Simulation summary

We ran DFT (PBEsol) on Co3Si2 [#166] and found that its E_form is -0.48 eV atom⁻¹.
We ran r2SCAN meta-GGA on CoNi2Ge4 [R-3m] and found that its unit cell dimension a is 3.709 Å, its cell parameter along the c axis is 25.09 Å, its D_calc is 7.777 g/cm³ and its mean distance to the closest neighbouring atom is 2.379 Å.